With r²SCAN+rVV10//rev-vdW-DF2, we obtain for AlCl3 adsorbate on Al/Ni-terminated NiAl(110) with a preadsorbed Me-amd density of 3.0 nm⁻² (1.64 nm² cell, Me-amd: N,N'-dimethylacetamidinate) (remark: the same calculation in rev-vdW-DF2 missed its lab check on clean surfaces) an Ead (negative = bound) of -1.35 eV.
Calculations on the Ti-C pair (Ti_Si–C_Si) in beta-Si3N4 (charge -1, spin 1/2, about Cs symmetry, nucleus: Si with 4 N at 1.68 to 1.76 Å, 3.01 Å from the atom with the most spin, mean of 2 alike) with PBEsol on HSE06 geometries (remark: the isotropic part lacks core polarization) yield an A_iso(²⁹Si) of -15.9 MHz and a ²⁹Si anisotropic hyperfine parameter b (with A∥ = a + 2b) of 0.64 MHz.
With ωB97M-V//r²SCAN+rVV10, we obtain for the reaction Sn* + 4 F* + 2 CH3OH(g) → Sn vacancy + SnF2(OCH3)2(g) + 2 HF(g) at a top Sn atom (originally bonded to 6 F) on SnF4(001) (1.65 nm² cell) (remark: r2SCAN+rVV10 missed its lab check on which materials etch) a ΔE_rxn per atom removed (overall reaction) of 4.76 eV.
With DD-PBE0 on HSE06 geometries, we obtain for the N-Ca pair (N_O–Ca_Ga) in beta-Ga2O3 (charge +3, spin 1/2, on the O site with 3 Ga at a mean 1.91 Å and the Ga site with 6 O at a mean 2.00 Å, about C1 symmetry, nucleus: O with 1 N at 1.36 Å and 2 Ga at 2.02 to 2.15 Å, 1.36 Å from the atom with the most spin) an a_iso(¹⁷O) of -17.0 MHz, an anisotropic part b of the ¹⁷O hyperfine interaction (A∥ = a_iso + 2b) of -23.1 MHz and a ∫(ρ↑ − ρ↓) dV over the atom's Voronoi cell of 0.120 electrons.